Simulation summary

Hf2NbN3 in Immm / r²SCAN / E_form -1.66 eV/atom